DFT results

Crystal; Symmetry; System; Method; Remark; Result
trigonal GeTa4C4Sn; P3m1, no. 156; -; MS2; -; DOS within ~0.2 eV of E_F 0.280 states/eV per atom
monoclinic ordered Zr0.2Ti0.8N; C2/m, no. 12; uniaxial strain ∥ [010]: -3%; PBE; -; DOS within ~0.2 eV of E_F 0.394 states/eV per atom
monoclinic RuCo; Pm, no. 6; biaxial ε_∥ = -0.75%, (001) plane; LDA; -; "DOS within ~0.2 eV of E_F 1.379 states/eV per atom; spin polarization around the Fermi energy -1.08 %; highest spin moment of any atom 1.037 μB"
Ag2BiSn; P-6m2; -; PBE; -; "DOS within ~0.2 eV of E_F 0.389 states/eV per atom; average band velocity magnitude at E_F 10.26 10⁵ m/s"
PdPtSi2; P21/m; on the lattice of PdNiSi2; optB88-vdW; -; DOS within ~0.2 eV of E_F 0.232 states/eV per atom
sudburyite (PdSb); P63/mmc, no. 194; biaxial ε_∥ = +4.5%, (10-10) plane; revTPSS; -; "DOS within ~0.2 eV of E_F 0.471 states/eV per atom; energy relative to the unstrained structure 27.45 meV per atom; mean in-plane normal stress in the tension-positive convention 4.792 GPa"
hexagonal HfN; P63/mmc, no. 194; uniaxial strain ∥ [0001]: -1.2%; PBEsol; -; "DOS within ~0.2 eV of E_F 0.243 states/eV per atom; energy relative to the unstrained structure 2.895 meV per atom; tension-positive uniaxial stress -6.551 GPa"
AlB3N2As2; Pmm2; -; LDA; -; DOS within ~0.2 eV of E_F 0.239 states/eV per atom
AuHgSn8; C222; -0.8% uniaxial strain along [100]; vdW-DF2; doubtful; DOS within ~0.2 eV of E_F 0.511 states/eV per atom
hexagonal ScAl2P3; P-6m2, no. 187; -; PBEsol; -; DOS within ~0.2 eV of E_F 0.197 states/eV per atom
rhombohedral ordered Sn0.4Si0.1Ge0.5; R3m, no. 160; -; rSCAN; -; DOS within ~0.2 eV of E_F 0.079 states/eV per atom
cubic Y3ScCu4; Im-3m, no. 229; biaxially strained by +3% in the (001) plane, cell otherwise fixed; LDA; -; "DOS within ~0.2 eV of E_F 0.646 states/eV per atom; energy relative to the unstrained structure 20.31 meV per atom; mean in-plane normal stress in the tension-positive convention 5.560 GPa"
orthorhombic ZnB4Ge; Pmmm, no. 47; under 3 GPa; PBEsol; -; DOS within ~0.2 eV of E_F 0.207 states/eV per atom
cubic YSi; Pm-3m, no. 221; -; r2SCAN; -; "DOS within ~0.2 eV of E_F 0.974 states/eV per atom; average band velocity magnitude at E_F 4.678 10⁵ m/s"
hexagonal LaZn3Si2; P6/mmm, no. 191; -; PBE; -; "DOS within ~0.2 eV of E_F 0.455 states/eV per atom; G_VRH 37.07 GPa; isotropic Young's modulus in the Voigt–Reuss–Hill (VRH) scheme 95.67 GPa; c11 120.8 GPa; c12 43.06 GPa; c13 52.93 GPa"
orthorhombic AgCu2Sn; Pmm2, no. 25; -; PBE; -; DOS within ~0.2 eV of E_F 0.277 states/eV per atom